Simulation summary

| Formula | Case | Theory | Remark | Result |
|---|---|---|---|---|
| zincblende AlP | Sb_{Al} defect, 1 × 10²⁰ neutral defects per cubic centimeter | r2SCAN + T-matrix and Boltzmann transport | this method missed its lab check | phonon thermal conductivity at room temperature with the defect's mass mismatch but unchanged force constants 46.3 W/mK; LTC at room temperature with the defect modelled solely by changes in interatomic force constants 37.7 W/mK |
| O vacancy at the 180° domain wall on (010) in polar orthorhombic (Pca2₁) Hf0.5Zr0.5O2 | opposite sign of tetragonal distortion in the two domains, no polar-layer offset, local Pbca structure, cations layered along [001], defect of charge +2 at fractional coordinates (0.25, 0.25, 0.25) of the paraelectric parent, 4-coordinated oxygen site, wall area 53 Å² per defect, oxygen crosses the cation plane as the wall moves | HSE06 on r2SCAN+rVV10 geometries | not checked against measurements; uncorrected for its images' field, which can attract the wall | barrier to the wall stepping through the defect in the more favorable direction 1.341 eV; activation energy for the domain wall to step through the defect (harder direction) 1.385 eV; overall activation energy for the domain wall to cross the defect, easier direction 1.403 eV; ΔE_barrier for the DW to pass the defect, overall, harder direction 1.451 eV |
| amorphous oxide with a metal composition of In:Ga:Zn = 4:2:3 | In atom (bonded to 6 O at 2.13 to 2.41 Å), quenched structure 6, no defects | r2SCAN meta-GGA | such values missed their lab check, which had only other elements; a learned potential made the glass | QCC C_Q for In-115 160 MHz; η (EFG) 0.76 |
| a-SiO2 functionalized with OH at 4.1 groups/nm² | N atom (in C4H12N2Sn; bonded to 2 C and Sn; accepting an H bond from O) of the adsorbed product of the step O-H* + O-Sn(NMe2)3* → (O)2Sn(NMe2)2* + HNMe2 (earlier: Sn(NMe2)4 binds at O-H and loses NMe2 as HNMe2), coverage 0.69 × 10¹⁴ cm⁻² | PBEsol ΔSCF on r2SCAN+rVV10 geometries | its lab check passed, but had no case like this; one small patch, and a learned potential made the glass; the surface is metastable, as it has a lower form; the product may have lower forms | N 1s XPS binding energy referred to the vacuum level of the surface before adsorption and calibrated to a single measured peak 405.06 eV |